Calculated properties

Crystal  Case  Functional  Remark  Oxygen-17 quadrupolar coupling C_Q [MHz]  Quadrupolar asymmetry parameter η_Q
low-density amorphous structure of InGaZnO4 at 4.75 grams per cubic centimetre  O atom (bonded to 1 In and 2 Zn; 3.32 Å from the defect) at interstitial H (charge -1; as H on metal; nearest metals In at 1.7 Å, Zn at 3.2 Å, Ga at 3.4 Å, Ga at 3.7 Å and Zn at 3.8 Å)  r²SCAN  such values missed their lab check; a learned potential made the glass; usually not the lowest form at this charge  4.31  0.38